Computed values

formula  case  theory  remark  QCC C_Q for In-115 [MHz]
low-density amorphous InGaZnO4 (4.75 g/cm³)  In atom (bonded to 4 O and 1 H; to 4 O without the defect; 2.28 Å from the defect) at interstitial H (charge -1; as H on metal; nearest metals Ga at 1.6 Å, In at 2.3 Å, Zn at 2.7 Å, Ga at 3.0 Å and Ga at 3.0 Å)  LAK on r2SCAN geometries  such values missed their lab check, which had only other elements; a learned potential made the glass; usually not the lowest form at this charge; includes a lasting rearrangement of the glass  255